r²SCAN gives monoclinic MoO₂ a share of sunlight that a flat surface absorbs of 58 % and a transmittance of daylight through a film 200 nm thick of 2 %.
r²SCAN predicts that Mg2HgAl in P4/mmm has a share of sunlight that a flat surface absorbs of 15 %, a plasmonic quality −ε1/ε2 at 350 nm of 2.89, a reflectance at 350 nm of 84 %, a transmittance of daylight through a film 10 nm thick of 21 %, a contrast of the reflectance between polarisations at 350 nm of 0 points and a ratio of the second-greatest to the greatest of the three principal plasma energies of 0.97.
r²SCAN predicts that AlPtLi₂ in F4̄3m has a share of sunlight that a flat surface absorbs of 20 %, a plasmonic quality −ε1/ε2 at 800 nm of 1.94, a reflectance at 800 nm of 85 %, a transmittance of daylight through a film 10 nm thick of 42 %, a contrast of the reflectance between polarisations at 800 nm of 0 points and a ratio of the second-greatest to the greatest of the three principal plasma energies of 1.
r²SCAN predicts that GaAgMg₂ in Fm3̄m has a share of sunlight that a flat surface absorbs of 19 %, a plasmonic quality −ε1/ε2 at 250 nm of 2.25, a reflectance at 250 nm of 74 % and a transmittance of daylight through a film 10 nm thick of 24 %.
r²SCAN predicts that Au₂Mg in Cmcm has a share of sunlight that a flat surface absorbs of 22 %, a plasmonic quality −ε1/ε2 at 633 nm of 1.49, a reflectance at 633 nm of 79 % and a transmittance of daylight through a film 10 nm thick of 33 %.
r²SCAN predicts that AlCr₄B₄ in Immm has a share of sunlight that a flat surface absorbs of 43 %, a plasmonic quality −ε1/ε2 at 633 nm of 0.00, a reflectance at 633 nm of 57 %, a contrast of the reflectance between polarisations at 633 nm of 5 points and a ratio of the second-greatest to the greatest of the three principal plasma energies of 0.74.
r²SCAN predicts that CaZnIn in P63/mmc has a share of sunlight that a flat surface absorbs of 36 %, a plasmonic quality −ε1/ε2 at 532 nm of 0.76, a reflectance at 532 nm of 59 %, a transmittance of daylight through a film 10 nm thick of 31 % and a contrast of the reflectance between polarisations at 532 nm of 25 points.
r²SCAN predicts that Li2Mg2HgCd5 in R-3m has a share of sunlight that a flat surface absorbs of 17 %, a plasmonic quality −ε1/ε2 at 300 nm of 1.86, a reflectance at 300 nm of 73 %, a transmittance of daylight through a film 10 nm thick of 21 %, a contrast of the reflectance between polarisations at 300 nm of 1 points and a ratio of the second-greatest to the greatest of the three principal plasma energies of 1.
r²SCAN predicts that SrHg2Sn2 in C2/m has a share of sunlight that a flat surface absorbs of 40 %, a plasmonic quality −ε1/ε2 at 532 nm of 0.15, a reflectance at 532 nm of 59 % and a transmittance of daylight through a film 10 nm thick of 17 %.
r2SCAN+rVV10 gives GaYGe in I4₁md a share of sunlight that a flat surface absorbs of 43 %, a plasmonic quality −ε1/ε2 at 555 nm of 0.10, a reflectance at 555 nm of 53 %, a transmittance of daylight through a film 10 nm thick of 25 %, a contrast of the reflectance between polarisations at 555 nm of 11 points and a ratio of the second-greatest to the greatest of the three principal plasma energies of 0.97.
r²SCAN gives NbReSi in P-62m a share of sunlight that a flat surface absorbs of 45 %, a transmittance of daylight through a film 200 nm thick of 0.0 %, a reflectance at 633 nm of 52 %, a plasmonic quality −ε1/ε2 at 633 nm of 0.00 and a contrast of the reflectance between polarisations at 633 nm of 9 points.
r²SCAN predicts that Sn₃Li₂ in P4/mmm has a share of sunlight that a flat surface absorbs of 18 %, a plasmonic quality −ε1/ε2 at 800 nm of 1.91, a reflectance at 800 nm of 73 %, a transmittance of daylight through a film 10 nm thick of 21 %, a contrast of the reflectance between polarisations at 800 nm of 50 points and a ratio of the second-greatest to the greatest of the three principal plasma energies of 1.
r²SCAN gives Sc4Zr4Pt7Cu in P-43m a share of sunlight that a flat surface absorbs of 38 %, a plasmonic quality −ε1/ε2 at 633 nm of 0.78, a reflectance at 633 nm of 62 %, a transmittance of daylight through a film 10 nm thick of 49 %, a contrast of the reflectance between polarisations at 633 nm of 0 points and a ratio of the second-greatest to the greatest of the three principal plasma energies of 1.
r²SCAN predicts that PtCaB in P6̄m2 has a share of sunlight that a flat surface absorbs of 39 %, a plasmonic quality −ε1/ε2 at 633 nm of 0.17, a reflectance at 633 nm of 46 %, a transmittance of daylight through a film 10 nm thick of 36 %, a contrast of the reflectance between polarisations at 633 nm of 36 points and a ratio of the second-greatest to the greatest of the three principal plasma energies of 1.
r²SCAN gives ZnPtSi in F4̄3m a share of sunlight that a flat surface absorbs of 20 %, a plasmonic quality −ε1/ε2 at 633 nm of 3.76, a reflectance at 633 nm of 88 % and a transmittance of daylight through a film 10 nm thick of 58 %.
r²SCAN gives AlB2-type ZrB2 in P6/mmm a share of sunlight that a flat surface absorbs of 45 %, a plasmonic quality −ε1/ε2 at 633 nm of 0.00, a reflectance at 633 nm of 53 % and a transmittance of daylight through a film 10 nm thick of 21 %.
r²SCAN predicts that Cd₂PtLi in Fm3̄m has a share of sunlight that a flat surface absorbs of 22 %, a plasmonic quality −ε1/ε2 at 633 nm of 2.57, a reflectance at 633 nm of 84 %, a transmittance of daylight through a film 10 nm thick of 50 %, a contrast of the reflectance between polarisations at 633 nm of 0 points and a ratio of the second-greatest to the greatest of the three principal plasma energies of 1.
r2SCAN+rVV10 gives Ni₂SbTe in P6̄m2 a share of sunlight that a flat surface absorbs of 34 % and a plasmonic quality −ε1/ε2 at 800 nm of 0.86.
r2SCAN+rVV10 gives ThSbSe in P4/nmm a share of sunlight that a flat surface absorbs of 52 %, a plasmonic quality −ε1/ε2 at 633 nm of 0.00, a reflectance at 633 nm of 32 %, a transmittance of daylight through a film 200 nm thick of 0.0 %, a contrast of the reflectance between polarisations at 633 nm of 4 points and a ratio of the second-greatest to the greatest of the three principal plasma energies of 1.
r2SCAN+rVV10 gives RhSc₃C₄ in Immm a share of sunlight that a flat surface absorbs of 55 %, a plasmonic quality −ε1/ε2 at 633 nm of 0.00, a reflectance at 633 nm of 42 % and a contrast of the reflectance between polarisations at 633 nm of 23 points.
r²SCAN predicts that Ti6Cu8Be15 in Fm-3m has a share of sunlight that a flat surface absorbs of 39 %, a plasmonic quality −ε1/ε2 at 633 nm of 0.36, a reflectance at 633 nm of 61 %, a transmittance of daylight through a film 10 nm thick of 24 %, a contrast of the reflectance between polarisations at 633 nm of 0 points and a ratio of the second-greatest to the greatest of the three principal plasma energies of 1.
r²SCAN predicts that CoThSi₂ in Cmcm has a share of sunlight that a flat surface absorbs of 45 %, a plasmonic quality −ε1/ε2 at 633 nm of 0.00 and a reflectance at 633 nm of 49 %.
r²SCAN predicts that ZnPdZr₄ in Cmmm has a share of sunlight that a flat surface absorbs of 39 %, a plasmonic quality −ε1/ε2 at 633 nm of 0.03, a reflectance at 633 nm of 58 %, a transmittance of daylight through a film 10 nm thick of 18 %, a contrast of the reflectance between polarisations at 633 nm of 5 points and a mean ε2 of the transitions between bands from 800 to 2500 nm of 43.8.
r²SCAN gives SrNiGe in Pnma a share of sunlight that a flat surface absorbs of 49 %, a plasmonic quality −ε1/ε2 at 633 nm of 0.12, a reflectance at 633 nm of 47 %, a transmittance of daylight through a film 10 nm thick of 44 %, a contrast of the reflectance between polarisations at 633 nm of 21 points and a mean ε2 of the transitions between bands from 800 to 2500 nm of 33.0.